DFT results

Calculations on Ru₂Nb₃C₂N₃ [Amm2] with GGA-PBE yield a density ρ of 8.534 g/cm³, an average nearest-neighbor distance of 2.195 Å, a unit-cell edge length a of 2.842 Å, a b-axis length of 2.930 Å, a cell length c of 25.56 Å and a ⟨dNN⟩ (Ru site, 6-fold coordination) of 2.200 Å.
Calculations on MnRu₄ [R-3m] with GGA-PBEsol yield a density ρ of 11.86 g/cm³, an average nearest-neighbor distance of 2.578 Å, a unit-cell edge length a of 2.639 Å, a cell length c of 32.01 Å and a ⟨dNN⟩ (Ru site, 12-fold coordination) of 2.641 Å.